HISS predicts that Ga substituting for Ge in La2Cu2GeSn (P-6m2) (1 in 4) has a density of states within about 0.4 eV of the Fermi level of 0.264 states/eV per atom.
PBEsol predicts that the (100) surface of LaRuNiGa2 (P4/nmm) (6.5 Å film) has a work function of 4.0 eV.
DD-RSH-CAM predicts that a neutral Mg vacancy (site 2 of 3) in Mg3Cd2HgS6 (Cm) (36-atom cell) (remark: doubtful: the k-mesh, or the interpolation on it, may be too coarse) has a calculated widest gap near the Fermi level of 2.145 eV and a calculated gap between filled and empty levels of 0.106 eV.
revTPSS predicts that Ca1 Cl1 N1 Sr1 (R3m) (remark: doubtful: it includes the strain energy of another functional's geometry) has a formation energy of -1.5 eV per atom.
r²SCAN gives the (001) surface of Ti2MoGe2Si4 (C222) (6.5 Å film) a work function of 3.8 eV.
LDA predicts that a neutral copper vacancy (V(Cu)) in Ti-Cu-Al compound Ti5CuAl4 (P4/mmm) (pure-element reservoirs, 40-atom supercell) (remark: doubtful: it includes the strain energy of another functional's geometry) has a formation energy of 1.9 eV.
HISS predicts that the (110) surface of Ni5In3Sn2 (Cmcm) (7.9 Å film) has a calculated band gap of 0.0 eV.
vdW-DF gives a neutral palladium vacancy (V(Pd)) in palladinite (palladium monoxide) (32-site supercell, μ_O at the O-rich limit) (remark: doubtful: it includes the strain energy of another functional's geometry) a formation energy of -0.6 eV.
HISS gives the (010) surface of Ba2CN2I2 (C2/m) (11.9 Å film) an electron affinity of 1.5 eV.
r²SCAN predicts that Ga5 Ge6 O30 Sc7 (P1) has a volume of 12 Å³ per atom.
GAM gives the (100) face of Zr-Au-Ag compound Zr6AuAg (I4/mmm) (11.2 Å thick film) (remark: doubtful: it includes the strain energy of another functional's geometry) a surface energy of 1.9 J/m².
LDA gives ordered In0.5Ga0.5Sn (P4/mmm) (remark: doubtful: the k-mesh, or the interpolation on it, may be too coarse) a density of states within about 0.4 eV of the Fermi level of 0.396 states/eV per atom.
PBEsol predicts that a tin atom occupying a silicon lattice site (Sn(Si)) in scandium palladium aluminum silicide Sc3PdAl3Si2 (P31m) (1 of 6 replaced) has a substitution energy of 0.8 eV.
PBEsol predicts that As2 P1 Rb6 Tl3 (C2) has a shear modulus (Hill average) of 7.00 GPa, a Young's modulus (Hill average) of 18.31 GPa, a highest zone-centre vibration of the computed cell of 219.8 cm⁻¹, an energy of mixing from Rb2TlAs and Rb2TlP in the Amm2 structure of 0.228 meV/atom, a Poisson's ratio (Hill average) of 0.307 and a longitudinal speed of sound in a polycrystal of 2.303 km/s.
HSE12s gives the (10-10) face of La3 S1 Te2 (P-3m1) (11.2 Å thick film) a work function of 3.2 eV.
HSE06 predicts that the (11-20) face of potassium copper chloride KCuCl2 (R-3m) (9.7 Å thick film) (remark: doubtful: it includes the strain energy of another functional's geometry) has a surface energy of 0.1 J/m².
r²SCAN predicts that a sulfur atom occupying an oxygen lattice site (S(O)) (next to 2 Sc and 1 W) in scandium tungsten bismuth oxide Sc2WBiO8 (Cmmm) (1 of 16 replaced) has a substitution energy of 3.9 eV.
r²SCAN predicts that ordered LaSe0.5S1.5 (Imm2) has a formation energy of -2.1 eV per atom.
OFR2 predicts that Y2HfP3 (P-3m1) has a density of states within about 0.4 eV of the Fermi level of 0.255 states/eV per atom.
r²SCAN gives NbNi2Sn (Fm-3m) a formation energy of -0.2 eV per atom.
HSE06 gives As substituting for P in RbZnP (P63/mmc) (1 in 18) a calculated widest gap near the Fermi level of 1.454 eV and a calculated gap between filled and empty levels of 1.454 eV.
SevenNet-l3i5 (machine-learned potential) predicts that CsAlSe2 (C2/c) has a formation energy of -1.2 eV per atom.
PBEsol gives a neutral Nb vacancy in NbW (P4/nmm) (32-atom cell, W-rich) a formation energy of 3.9 eV.
PBEsol gives a neutral selenium vacancy (V(Se)) (site 1 of 6) in ordered Mg0.375Cd0.625Se (Pm) (simulation box of 32 atoms) a calculated widest gap near the Fermi level of 1.756 eV and a calculated gap between filled and empty levels of 1.756 eV.
PBEsol predicts that ordered Hf0.5Ti0.5CuSi2 (P4mm) has a volume of 14 Å³ per atom.
PBEsol gives the (11-20) face of scandium niobium carbide ScNbC2 (P6_3/mmc) (4.8 Å thick film) a work function of 3.6 eV.
LDA predicts that Pb substituting for Al in LaYAgAl (P4mm) (1 in 8) (remark: doubtful: it includes the strain energy of another functional's geometry) has a substitution energy of -0.4 eV.
HISS gives the (001) surface of Pt5Ge2 (C2/c) (11.1 Å film) a density of states within about 0.2 eV of the Fermi level of 0.371 states/eV per atom.
SevenNet-l3i5 (machine-learned potential) gives MgPd6Ga8 (R-3) an elastic constant C44 of 11.57 GPa, a Poisson's ratio (Hill average) of 0.418, a longitudinal speed of sound in a polycrystal of 3.926 km/s, a transverse speed of sound in a polycrystal of 1.473 km/s and an elastic Debye temperature of 193.2 K.
PBEsol predicts that the (101) face of ordered IrIn0.2Ga0.8 (P4/mmm) (11.8 Å thick film) has a calculated band gap of 0.0 eV.
HISS predicts that a (10-10) film of MgPdGa (about 8 Å thick (on the ordered crystal's own axes), with In for the outermost Ga) has a density of states within about 0.2 eV of the Fermi level of 0.317 states/eV per atom.
r²SCAN gives ordered FePd2Se1.5S0.5 (Cm) (remark: doubtful: it includes the strain energy of another functional's geometry) an energy of mixing from FePd2Se2 and FePd2S2 in the Ibam structure of 18.19 meV/atom.